At the r2SCAN level, In3GaTe3Se (P1, No. 1) shows a D(E) averaged from about 0.4 eV below to about 0.4 eV above E_F of 0.381 states/eV per atom.
According to r²SCAN+rVV10+SOC, the (100) face of TaNbIn (I4mm, No. 107) (6.9 Å thin film) (remark: doubtful: it includes the strain energy of another functional's geometry) has an E_surf of 2.56 J m⁻².
According to optB86b-vdW, neutral interstitial C (C_i) in Hf2Zr2Al3 (Cmmm, No. 65) (supercell of 28 atoms) has a D(E) averaged from about 0.4 eV below to about 0.4 eV above E_F of 0.611 states/eV per atom.
According to BEEF-vdW, neutral interstitial Li (Li_i) in ScAuO3 (Cmmm, No. 65) (supercell of 30 atoms) (remark: doubtful) has a theoretical largest E_g near the Fermi energy of 0.555 eV.